Sc4Sb2PS (P4/mmm) (on the lattice of Sc4Sb2PSe) was studied in HSE06, where its density of states within about 0.2 eV of the Fermi energy equals 0.234 states/eV per atom.
AlNi₆Te₂ (I4mm) (+1.5% strain applied along the [001] axis) was studied in MS-PBEl, where its density of states within about 0.2 eV of the Fermi energy equals 0.597 states/eV per atom.
Within optB88-vdW, CuCo2Sn2 (Pmma) (+1.6% biaxial strain in the (100) plane) is found to have a density of states within about 0.2 eV of the Fermi energy of 0.707 states/eV per atom, a spin polarization P close to the Fermi level of -19.61 % and a largest on-site spin moment of 0.340 μ_B.
Within r2SCAN, Ru2B3 (P63/mmc) (at 10 GPa) is found to have a density of states within about 0.2 eV of the Fermi energy of 0.182 states/eV per atom.
Within r²SCAN+D3(BJ), S₃Se₂Sn₃Te (P3m1) is found to have a density of states within about 0.2 eV of the Fermi energy of 0.137 states/eV per atom.
MoN₂Ti (R-3m) was studied in r2SCAN, where its density of states within about 0.2 eV of the Fermi energy equals 0.517 states/eV per atom and its average vF equals 5.388 10⁵ m/s.
CuO₃Sr₂ (Immm) ((100) in-plane biaxial strain of -1.5%) was studied in BLYP, where its density of states within about 0.2 eV of the Fermi energy equals 0.115 states/eV per atom.
Within HSE06, Sc5HfLi4 (P4/mmm) (on the lattice of Sc5HfCu4) is found to have a density of states within about 0.2 eV of the Fermi energy of 0.910 states/eV per atom.
Within BLYP, La₂Ni₃Sb₄Zn (P-4m2) (-1% strain applied along the [110] axis) (remark: doubtful: the average over energy may be far from the value at the Fermi level itself, and can even change the other way) is found to have a density of states within about 0.2 eV of the Fermi energy of 0.401 states/eV per atom.
Al (Im-3m) (pressurized to 5 GPa) was studied in LDA, where its density of states within about 0.2 eV of the Fermi energy equals 0.400 states/eV per atom and its average vF equals 16.09 10⁵ m/s.
MoNi3 (Pmmn) (+2.4% biaxial strain in the (010) plane, other dimensions held) was studied in HSE06, where its density of states within about 0.2 eV of the Fermi energy equals 0.450 states/eV per atom, its E_strain equals 22.57 meV per atom and its average in-plane stress (tensile positive) equals 12.34 GPa.
PtCuPTe2 (Cmc21) (+2% biaxial strain in the (100) plane) was studied in HSE06, where its density of states within about 0.2 eV of the Fermi energy equals 0.156 states/eV per atom.
Ti3Pd5 (P4/mmm) (-1.2% uniaxial strain along [100]) was studied in r2SCAN, where its density of states within about 0.2 eV of the Fermi energy equals 0.639 states/eV per atom, its E_strain equals 0.454 meV per atom and its uniaxial stress (tension positive) equals -0.697 GPa.
Within PBEsol, GeZn₃ (P6₃/mmc) is found to have a density of states within about 0.2 eV of the Fermi energy of 0.333 states/eV per atom.
Within AM05, Co₆FeNi (Cmmm) is found to have a density of states within about 0.2 eV of the Fermi energy of 1.123 states/eV per atom, a spin polarization P close to the Fermi level of -71.68 % and a largest on-site spin moment of 2.457 μ_B.
Within PBEsol, FeMnNiPt (P4mm) (pressurized to 6 GPa) (remark: not the ground state) is found to have a density of states within about 0.2 eV of the Fermi energy of 1.289 states/eV per atom, an average vF of 2.161 10⁵ m/s, a spin polarization P close to the Fermi level of -64.47 % and a largest on-site spin moment of 3.390 μ_B.